- C6H6IN in P21/m: r²SCAN+D4 (remark: doubtful: it includes the strain energy of another functional's geometry) energy of formation -0.06 eV/atom
- hexagonal Ru₃Ni in P6₃/mmc, No. 194, at 8 GPa: PBEsol lattice constant a 5.238 Å, lattice constant c 4.154 Å, density 12.18 g/cm³, mean distance to the nearest neighbour 2.548 Å, mean distance from the Ru site to its 12 nearest neighbours 2.598 Å
- monoclinic C₁₆H₆Cl₂N₄ in P2₁/c, No. 14: r²SCAN calculated band gap 1.63 eV
- NdNiAl2 in Cmcm, -1% uniaxial strain along [001]: PBEsol (remark: doubtful: the cells may be in different spin or electronic states, so their differences needn't come from the stated change) mean transverse strain 0.447 %